Simulation summary

1. chalcopyrite Ga0.5Al0.5P: AM05 volume 20.3 Å^3/atom